DFT results

CsCl-type ScCu by r2SCAN meta-GGA => mass density 5.31 g/cm3, decomposition energy (negative if stable) -37 meV atom⁻¹, cohesive energy per atom 4.22 eV/atom, DOS at the Fermi level 0.62 per eV per atom